With DFT-HSE06, we obtain for a neutral missing tin atom (VSn) in Hf₆RhSn₂ in P6̄2m, No. 189 (27-site supercell, all Δμ = 0 relative to the elemental phases) (remark: doubtful: it includes the strain energy of another functional's geometry) a formation energy of 3.5 eV. With DFT-r2SCAN, we obtain for a neutral arsenic-on-antimony antisite (AsSb) in AlAsGaSb in P3m1, No. 156 (36-site supercell, all Δμ = 0 relative to the elemental phases) a formation energy of -0.8 eV.